Computed values

Crystal & Space group & Case & Functional & Remark & Result \\
\hline
gaseous V(OH)⁻ & - & quartet, anion of: hydroxovanadium & ωB97X-D3(BJ) & - & V Hirshfeld charge -0.65 e; Hirshfeld charge on the OH ligand -0.35 e; Hirshfeld N$_{α}$ − N$_{β}$ for the V atom 2.98; unpaired spin population on the hydroxyl ligand from Hirshfeld analysis 0.03 \\
amorphous Al$_{2}$O$_{3}$ bearing 7.2 fluorine atoms per square nanometer & - & Cl atom (bonded to Ti; Cl-Ti 2.25 Å) of intact adsorbed TiCl4, adsorbed at a surface density of 0.90 × 10¹⁴ per cm² & r2SCAN on r2SCAN+rVV10 geometries & one small patch, and a learned potential made the glass; the surface is metastable, as it has a lower form; partly dissociated, with a bond stretched by over 18%; a bond of the surface opens & ground-state Bader charge of Cl -0.56 e; q$_{Bader}$(Cl) with the core hole (hole charge included) 0.09 e; extra electrons in the adsorbate's Bader volumes with the core hole relative to the ground state (overestimate of charge transfer) 0.16 \\
H at an interstitial site in amorphous In-Ga-Zn oxide (In:Ga:Zn = 2:2:1 at. ratio) & - & number of atoms: 168, sample index: 5 & r2SCAN & a learned potential made the glass; the activation energy is too high, to judge by measurements & migration energy for long-range transport measured from the global-minimum site, charge state +1 1.33 eV \\
gas-phase reaction SiCl(CH3)3 + Si(OSiH3)3 → Si(CH3)3 + SiCl(OSiH3)3 & - & second reactant: a molecular model of an E′ centre, which is a threefold Si with an unpaired electron; surface modeled: silica & PBE0-D3(BJ)//ωB97X-D3(BJ) & not checked against measurements & reaction enthalpy ΔH$_{r}$ (298 K) -6.4 kJ/mol \\
gas-phase protolysis IrCp(CO)2 + CH3OH → Ir(CH3O)(CO)2 + CpH & - & - & ωB97X-D3(BJ) & - & entropy of the singlet transition state relative to the separated reactants at 298 K and 1 bar -166.1 J/(mol K); ZPE correction to the singlet barrier height measured from the isolated reactants -8.1 kJ/mol \\
the gas-phase dissociation Ru(allyl)I → Ru(allyl) + I & - & - & PBE0-D3(BJ)//ωB97X-D3(BJ) & not checked against measurements & 0 K bond dissociation energy 3.11 eV \\
Al$_{3}$Hf & I4/mmm & antisite disorder, D0₂₂ structure, long-range order parameter S = 0.00, with 1 for perfect order and 0 for a random alloy & r2SCAN on PBEsol geometries & a cell changed shape, which a film might not allow & density of states at the Fermi level 0.45 states/(eV atom); energy per atom relative to the perfect crystal 0.246 eV atom⁻¹ \\
the reaction H2* → 2 H* on Mo(110) precovered with 7.1 F per nm² & - & 1.12 nm² cell & r2SCAN+rVV10//rev-vdW-DF2 & the same calculation in rev-vdW-DF2 missed its lab check on clean surfaces' barriers; the layer rearranges into a higher form than its reference, and a lower one may exist; the saddle has no imaginary mode on a rigid slab; the saddle is mainly another motion than the bond's breaking & activation barrier relative to the adsorbed reactant 0.05 eV \\
amorphous In-Ga-Zn-O (In:Ga:Zn = 5:1:6) & - & O atom (bonded to 1 In and 2 Zn; 2.64 Å from the defect) at an O vacancy holding one H (charge +1; as H on metal; the missing O was bonded to 2 In and 2 Zn; nearest metals Zn at 2.0 Å, In at 2.2 Å, Zn at 2.2 Å, In at 2.3 Å and Ga at 3.7 Å) & r2SCAN & not checked against measurements; a learned potential made the glass; without the cell's charged background, about 0.2 eV higher per unit of positive charge; with the core hole its sign may differ & initial-state contribution to the O 1s binding energy shift from the average over O atoms in the defect-free film 0.12 eV; initial-state chemical shift of the O 1s XPS binding energy from the same atom's defect-free value 0.36 eV \\
polar Pca2₁ phase of Hf$_{0.5}$Zr$_{0.5}$O$_{2}$ with 6.25 cat.% Ca and 12.5 cat.% Nb & - & stress-free, one Hf$_{13}$Zr$_{13}$Nb$_{4}$Ca$_{2}$O$_{64}$ SQS, homogeneous ferroelectric reversal along the tetragonal-mediated path & r2SCAN & the same calculation in r2SCAN+rVV10 missed its lab check; the tetragonal structure is no minimum here, so the path may pass by others; real films switch at far lower fields & intrinsic coercive field from the maximum slope of the switching path, forward 9.6 MV/cm; intrinsic switching field from the maximum slope of the energy path, backward 12.1 MV/cm \\
gas-phase reaction Al(CH2CHCH2)Cl2 → Al(CH2CHCH)Cl + HCl & - & - & PBE0-D3(BJ) & the same calculation in ωB97M-V missed its lab check on main-group barriers; the saddle lies below the separated products & transition-state enthalpy relative to reactants at 298 K, one step 215.2 kJ/mol; Eyring activation entropy at 298 K and 1 bar (single step) -11 J/(mol K) \\
low-cristobalite SiO$_{2}$(101) with 4.9 single silanol groups per square nanometre & - & reaction O-HfCl3* + H → O-HfCl2* + HCl (ligand's removal by a hydrogen atom; following O-H* + HfCl4 → O-HfCl3* + HCl; the grafted Hf is bonded to one O and one OH of the surface), cell cross-section 1.63 nm² parallel to the surface & ωB97M-V//r2SCAN+rVV10 & not checked against measurements & E$_{rxn}$ (separated products vs. separated reactants) 0.82 eV; energy change from the separated reactants to the separated products, at the energetically preferred site found 0.74 eV; E(adsorbed products) − E(separated reactants), before desorption 0.51 eV; E$_{des}$ of the gaseous product 0.31 eV \\
Cu at the (11-22)[1-100] symmetric tilt boundary in hexagonal close-packed Ru & - & number of solute atoms per unit GB area = 1.06 nm⁻² & RPBE & the same calculation in r2SCAN missed its lab check & impurity segregation energy at its preferred segregation site, relative to its preferred site in bulk ruthenium (negative if bound) -0.24 eV \\
Pca2₁ HfO$_{2}$ with 12.5% La on cation sites, compensated by vacancies on 3.12% of O sites & - & single-domain (111) epitaxial film at 0% in-plane biaxial strain, single Hf$_{28}$La$_{4}$O$_{62}$ SQS, 1 ∥ long axis, 3 ∥ polarization defined relative to the fluorite phase & r2SCAN & not checked against measurements & C$_{11}$ 290 GPa; C$_{22}$ 360 GPa; C$_{33}$ 363 GPa; C$_{23}$ 129 GPa; C$_{13}$ 113 GPa; C$_{12}$ 116 GPa \\
surface step CH$_{3}$C(ads) → CH$_{2}$C(ads) + H(ads) on CsCl-structured RuSi(110) with mixed Ru/Si termination & - & - & rev-vdW-DF2 & this method missed its lab check & activation barrier relative to the adsorbed reactant 0.46 eV \\
wurtzite Al$_{0.67}$Sc$_{0.33}$N with 16.7% Y on the cation sublattice & - & (0001) film, 0% biaxial strain, one Al$_{24}$Sc$_{16}$Y$_{8}$N$_{48}$ SQS & r2SCAN+rVV10 & - & ECN(N) 3.6; average bond length of N 1.994 Å \\
diamond cubic Si & Fd-3m & Ge$_{\mathrm{Si}}$–V$_{\mathrm{Si}}$ pair, spin-polarized, total moment 0 μB at charge state 0 and 1 μB at charge state -1, not the lowest-energy structure but a metastable one at charge state -1 & HISS & the spin is unsure; a lower electronic state was found; such values missed their lab check & photon energy of vertical emission on electron capture at charge 0, if radiative 0.27 eV; vertical electron photoionization energy of the defect in charge state -1 0.80 eV; E$_{em}$ for hole capture at q = -1 (vertical, if radiative) 0.62 eV; vertical photoionization energy for hole emission from charge state 0 1.15 eV \\
single Ca adatom on a free-standing pristine hexagonal SiO$_{2}$ bilayer & - & - & HSE06+rVV10 on r2SCAN+rVV10 geometries & not checked against measurements & cross-layer diffusion barrier starting at the landing site 1.57 eV \\
pristine AlN(10-10) & - & surface Al atom (bonded to 3 N, and to Cl of the adsorbate; 0.1 Å below the adsorbate-free surface's top heavy atom) beside reacted SiCl4 (split into Cl3Si (on Al and N) and Cl (on Al)), adsorbed at a surface density of 1.08 × 10¹⁴ per cm² & PBEsol ΔSCF on r2SCAN+rVV10 geometries & its lab check passed, but had no case like this; other products may be lower & ΔE$_{B}$(Al 2p3/2) relative to the substrate line 0.41 eV \\
gaseous Nb(NtBu)F3⁻ & - & doublet, anion of: (tert-butylimido)trifluoroniobium & ωB97X-D3(BJ) & - & lowest Hirshfeld atomic spin density among the F atoms 0.03; highest F Hirshfeld spin population 0.04 \\
hydrogenated amorphous silicon carbonitride (SiCN:H) with 21% H (modelled as Si46N32C26H28) & - & reaction Si-H + NH3 → Si-NH2 + H2 of one molecule with one Si-H bond, at one 1.47 Å bond picked as typical, with the attacked Si bonded to 1 H, 2 N and 1 C, and the leaving H to 1 Si & r2SCAN+rVV10 & barely checked against measurements; the glass is a bond-switching model; other bonds change too; this glass's gap and easiest reactions may be those of defects; probably about 0.2 eV too low, to judge by coupled cluster on molecules; the highest of 2 saddles & TS energy (relative to the isolated molecule and bare glass) 2.08 eV; energy barrier relative to the most stable pre-reaction complex at the bond 1.77 eV \\
NaTl-type LiZn & - & relaxed using the r2SCAN functional & r2SCAN & - & Fermi velocity averaged over the Fermi surface 11.3 ×10⁵ m/s \\
Ni(acac) adsorbed on Si-terminated NiSi2(111) & - & acac: acetylacetonate & rev-vdW-DF2 & - & longest C–O bond in the adsorbed species 1.44 Å \\
zinc-blende BP & - & Y$_{\mathrm{B}}$ defect & r2SCAN & - & Bader charge of the Y atom in charge state +2 1.67 e; Bader charge of the Y atom in charge state +1 1.65 e; Bader charge of the Y atom in charge state 0 1.65 e \\